Calculated properties

BaSrZn2O2S2 in Amm2, No. 38, -2.25% isotropic strain within the (001) plane by r2SCAN+rVV10 → computed bandgap energy 2.64 eV
CuO2 in Fd-3m, -1% biaxial strain in the (001) plane by DFT-PBE → computed bandgap energy 0.00 eV
Hf2ZrTiN4 in Cm, No. 8, -3% isotropic strain within the (001) plane by DFT-PBE → computed bandgap energy 0.00 eV
Ge2ZrSiO6 in P4/mmm, No. 123 by DFT-PBEsol → computed bandgap energy 1.03 eV